Calculated properties

Crystal	Symmetry	Case	Theory	Remark	Result	experiment
wurtzite MgTe	P63mc	-	DFT (PBEsol)	-	lattice constant a 4.558 Å; c-axis lattice parameter 7.408 Å; mass per unit volume 3.784 g/cm^3; average nearest-neighbor distance 2.786 Å; shortest Mg–X distance (X in the first shell) 2.786 Å; longest Mg bond length in the first coordination shell 2.791 Å	a = 4.53, c = 7.36 Å (wurtzite (B4)), density = 3.85 g/cm³ (wurtzite)
AlGa4SbAs4	No. 160	-	GFN1-xTB (tight binding)	-	GH 25.13 GPa; isotropic Young's modulus in the Voigt–Reuss–Hill (VRH) scheme 65.72 GPa; C11 93.98 GPa; C12 42.74 GPa; C13 33.26 GPa; C33 106.6 GPa	-
TiWCN	No. 164	-	DFT (PBEsol)	-	lattice constant a 2.912 Å; c-axis lattice parameter 11.02 Å; mass per unit volume 10.58 g/cm^3; average nearest-neighbor distance 2.153 Å; shortest W–X distance (X in the first shell) 2.155 Å; longest W bond length in the first coordination shell 2.220 Å	-
CdSr2TeO6	No. 12	constrained to the Sr2MgTeO6 lattice	DFT (PBEsol)	-	electron effective mass m* 0.41 m_e	-
Sn3FeNaO8	No. 8	-	PBE+U	-	volume per atom 13.8 Å³/atom	-
strontium selenogallate	No. 66	-	r2SCAN meta-GGA	-	calculated band gap 2.23 eV	-
NbHf3O8	No. 115	-	r2SCAN+rVV10	-	heat of formation -3.59 eV atom⁻¹	-
LiMg2Ge	Fm-3m	on the lattice of LiAg2Ge	r2SCAN meta-GGA	-	electronic DOS in a window of about ±0.2 eV centered on the Fermi energy 0.411 states/eV per atom; mean Fermi speed 8.146 10⁵ m/s	-
CoPt2Fe	No. 47	-	PET-OMat-S (machine-learned potential)	-	GH 130.9 GPa; isotropic Young's modulus in the Voigt–Reuss–Hill (VRH) scheme 239.9 GPa; ν (Hill average) -0.083; isotropic aggregate VP 3.898 km/s; transverse elastic wave velocity in the polycrystal 2.860 km/s; Debye temperature from elastic constants 389.4 K	-
Cr5Te8	No. 164	-	DFT-LDA	-	volume per atom 23.3 Å³/atom	-
Y2GaAs3	P-6m2	-	DFT (PBEsol)	-	lattice constant a 3.956 Å; c-axis lattice parameter 10.04 Å; mass per unit volume 5.761 g/cm^3; average nearest-neighbor distance 2.809 Å	-
CaMgZn4As4	P2/m	-2.4% biaxial strain in the (001) plane	PET-OMAD-S (machine-learned potential)	without LO-TO splitting	ω_max(Γ) 248 cm⁻¹	-
Pb8S2Se3Te3	No. 25	+2% uniaxial deformation along [001]	DFT (PBE)	doubtful	electron effective mass m* 0.87 m_e	-
GeSb2Se2Te2	-	2D sheet, uniaxial ε = -0.75% along the shortest lattice translation	HSE06@PBE	-	calculated Eg^dir 1.035 eV	-
Mg2ZnO3	Immm	-2% biaxial strain in the (010) plane	DFT (PBE)	-	wavenumber of the lowest-lying optical phonon at the Brillouin zone centre (negative if imaginary) 173.9 cm⁻¹; mean high-frequency relative permittivity 3.752	-
Zr3HfO8	No. 115	+1.2% uniaxial deformation along [001]	HSE06@PBE	-	calculated band gap 6.18 eV	-